The (0 0 1) surface plane of orthorhombic Ti3Sn (4.7 Å film) was studied in MACE-MPA-0 (machine-learned potential), where its surface formation energy equals 1.47 J/m².

Within HSEsol, tin substituting for arsenic (site 3 of 6) in monoclinic InGa5As6 [Pm] (8.33% Sn) (remark: doubtful) is found to have a total spin magnetic moment of the cell of 0.253 μ_B and a largest local magnetic moment (spin contribution) of 0.030 μ_B.

The (1 0 0) surface plane of orthorhombic Cd4ZnTe5 [Imm2] (6.9 Å film) was studied in DFT (LDA), where its ionisation energy equals 5.41 eV.

Within DFT-PBEsol, the (10-10) surface plane of trigonal AlGa2N3 [P-3m1] (7.7 Å film) (remark: doubtful: it includes the strain energy of another functional's geometry) is found to have a surface formation energy of 3.39 J/m².

A neutral missing silicon atom (next to 4 Co) in tetragonal Co2NiSi6 [I4/mmm] (45-atom cell) was studied in DFT (LDA), where its electronic DOS in a window of about ±0.4 eV centered on the Fermi energy equals 0.287 states/eV per atom.

A neutral missing tellurium atom in tetragonal Ti5Te4 [I4/m] (27-atom cell, Te-rich) was studied in DFT-PBE, where its ΔEf equals 3.56 eV.

The (100) surface of SnGeO4 [I-4m2] (5.9 Å film) was studied in HSE06@PBE, where its CBM depth below vacuum equals 4.76 eV.

Within DFT (r2SCAN), tetragonal In2SbBi [P4mm] (remark: doubtful: it includes the strain energy of another functional's geometry) is found to have an enthalpy of formation of -0.01 eV per atom.

Within HSEsol, a sheet of rhombohedral SnSb2Te4 [R-3m] (1 layer) is found to have a CBM depth below vacuum of 4.35 eV.

The (11-20) surface plane of rhombohedral GeTe (12.7 Å film) was studied in HSE06@PBE, where its CBM depth below vacuum equals 3.96 eV. Measurements on GeTe (R3m) find an electron affinity of 4.2 eV (2e+20 carriers per cm³, from Al-Al2O3-GeTe junction, tunnelling).

The (010) surface of VCoSi [Pnma] (7.0 Å film) was studied in DFT-PBE, where its workfunction equals 4.74 eV.

Within PW91, the (0001) surface of ilmenite-type LiNbO3 [R-3] (18.9 Å film) is found to have a CBM depth below vacuum of 3.03 eV. Experimentally, LiNbO3 (R3c) has an electron affinity of 1.5 eV.

The (001) surface of Cu4TiS4 [I-42m] (5.2 Å film) was studied in DFT-PBEsol, where its CBM depth below vacuum equals 4.28 eV.

A neutral missing scandium atom (site 3 of 3) in monoclinic Sc2AlN3 [P2/m] (24-atom cell) was studied in hybrid DFT (HSE06) (remark: doubtful: the moment doesn't fit the electron count, so bands are partly filled on this k-mesh), where its calculated largest energy gap near the Fermi level equals 1.357 eV, its calculated ε(lowest unoccupied) − ε(highest occupied) equals 0.000 eV, its total spin magnetic moment of the cell equals 1.999 μ_B and its largest local magnetic moment (spin contribution) equals 0.467 μ_B.

A sheet of SiSSe was studied in DFT (LDA), where its calculated band gap Eg equals 0.56 eV.

A neutral Al vacancy (site 3 of 4) in BAlSbAs [P1] (48-atom cell, from the pure elements) was studied in r2SCAN+D4 (remark: doubtful: it includes the strain energy of another functional's geometry), where its ΔEf equals 2.03 eV.

orthorhombic CoNiGeSi [Pmn2_1] was studied in DFT-PBEsol, where its electronic DOS in a window of about ±0.4 eV centered on the Fermi energy equals 0.380 states/eV per atom.

The (100) surface of CsRbGa2S4 [C2] (17.7 Å film) was studied in DFT-PBE, where its nearest-neighbor distance averaged over all atoms equals 2.596 Å, its film thickness t from the outermost nuclear positions equals 16.29 Å and its shortest interatomic contact equals 2.298 Å.

A (001) film of SrSi2 (about 8 Å thick, with Ga for the outermost Si) was studied in r2SCAN+D3(BJ), where its calculated band gap Eg equals 0.00 eV.

A sheet of 3R-TaSe2 (4 layers) was studied in DFT (LDA), where its electronic DOS in a window of about ±0.2 eV centered on the Fermi energy equals 0.763 states/eV per atom.

The (0 1 0) surface plane of monoclinic BiSb3Te6 [Cm] (6.4 Å film) was studied in DFT-PBEsol, where its surface formation energy equals 0.41 J/m².

Within PBE+D3(BJ), trigonal SnGe2S3Se3 [P31m] is found to have a volume of 22.0 Å³ per atom.

The (001) surface of α-PbO2-type SnO2 [Pbcn] (5.3 Å film) was studied in LAK, where its CBM depth below vacuum equals 6.19 eV. When SnO2 (P42/mnm) is measured, the electron affinity is 4.8 eV.

Within HSE06@PBE, the (100) surface of GaPO4 [I-4] (7.5 Å film) is found to have an ionisation energy of 9.82 eV.